First-principles data

At the PET-OMat-S (machine-learned potential) level, Ca3SeTe2 (space group P-6m2) shows a volume of 31.0 Å3/atom.
According to LDA, PbCaTi2O6 (space group I-42m) has a volume of 11.3 Å3/atom.
According to MACE-MPA-0 (machine-learned potential), Pb2NiSe2Te (space group P3m1) (remark: doubtful: it relaxed to a cell whose proportions differ from the given one's by over 8%) has a volume of 25.5 Å3/atom.
At the GGA-PBE level, Li3CuO3 (space group P42/mnm) ((001) in-plane biaxial strain of -3%) shows a volume of 9.6 Å3/atom.